First-principles data

DFT-r2SCAN run on open-framework Si (Si24) [Cmcm] finished: electron–LO-phonon coupling constant α_e = 0.021, electron polaron binding energy = 0.75 meV, polaron mass for electrons = 0.32 m₀
r2SCAN with HSE06 band edges run on Nb2O5 (niobia) [No. 1], Mo at the Nb position, crystallographic site 1a located at 0.71, 0.47, 0.0 (remark: further charges may be stable) finished: classical barrier ΔE_b for non-radiative hole capture in the 0 charge state = 1.15 eV
DFT-HSE06 run on Rb6I5 [No. 12] finished: calculated smallest direct gap = 0.82 eV, calculated band gap in the presence of spin-orbit coupling = 0.63 eV
HSE06 + SOC run on CaIn2P2 [No. 194] finished: undoped Seebeck coefficient at 600 K = 111 μV/K, undoped Seebeck coefficient at 900 K = 70 μV/K